Calculations on rhombohedral PbTi4P6O24 (R-3) with r2SCAN shifted to the HSE06 gap yield an E_onset (direct absorption, α = 1/μm) of 4.56 eV, a calculated energy difference ΔE (absorption onset minus band gap) of 0.01 eV, an E_onset (direct absorption, α = 10/μm) of 4.61 eV, an optical absorption coefficient for vertical transitions at a wavelength of 589 nm of 0.00 per μm and a photovoltaic efficiency limit of a 0.5 μm film from direct optical transitions of 0.0 %.
Calculations on orthorhombic Cd2Cs3Cl4F3 (Imm2) with r2SCAN+rVV10 shifted to the HSE06 gap yield an E_onset (direct absorption, α = 1/μm) of 5.24 eV, a calculated energy difference ΔE (absorption onset minus band gap) of 0.54 eV, an E_onset (direct absorption, α = 10/μm) of 6.39 eV, an optical absorption coefficient for vertical transitions at a wavelength of 589 nm of 0.00 per μm and a photovoltaic efficiency limit of a 0.5 μm film from direct optical transitions of 0.0 %.